Simulation summary

Crystal & Symmetry & System & Method & Calculated band-gap energy [eV] & measured \\
\hline
Tl3ClBr2 & P-3m1 & - & DFT (r2SCAN) & 2.55 & - \\
trigonal Al₃GaS₄F₄ & P3m1, trigonal & - & HSEsol & 4.84 & - \\
MgHg2ZnTe4 & P-4m2 & -0.5% uniaxial strain along [001] & DD-RSH-CAM & 1.32 & - \\
GeTe2 & P21/c & on the lattice of SiTe2 & HSE06+D3(BJ) & 0.48 & GeTe2 (phase not stated): optical gap = 0.81 eV (film, annealed at 160 °C, partly crystallised, Tauc plot) \\